Q: What does r²SCAN give for the (11-20) surface of InAsO3 (space group R3m)?
A: The E_surf is 0.9 J/m².

Task: estimate the r²SCAN result for Li4EuIn (space group F-43m, cubic).
Answer: ΔH_f -0.2 eV atom⁻¹